| formula | symmetry | theory | result |
|---|---|---|---|
| CaCrOTe2 | C2/m, monoclinic | r2SCAN meta-GGA | closest Cr–O contact distance 1.94 Å; closest Ca–O contact distance 2.27 Å; closest Cr–Te contact distance 2.70 Å |
| YbNiGa | Pnma, orthorhombic | r2SCAN meta-GGA | bare Drude plasma energy 3.28 eV; minimum unscreened ħω_p over polarizations 2.37 eV; ħω of the lowest plasmon 14.10 eV; quasi-static Q_LSPR (−ε1/ε2) at 633 nm 0.24; total solar absorptance of an opaque surface 37 %; fraction of daylight transmitted by a 10-nm-thick film 26 % |